Computed values

We ran r²SCAN on the (311) facet of ZrTaCo4 [F-43m] and found that its surface formation energy is 2.49 J/m2.
When the (221) facet of CuGaTeSe [Cc] is calculated with r2SCAN+rVV10, the surface formation energy is 0.58 J/m2.
We ran r²SCAN on the (001) facet of MoPt2-type VPt2 and found that its surface formation energy is 2.19 J/m2.
When the (0001) facet of Ti6C5N2 [P-3m1] is calculated with r2SCAN+rVV10, the surface formation energy is 1.33 J/m2.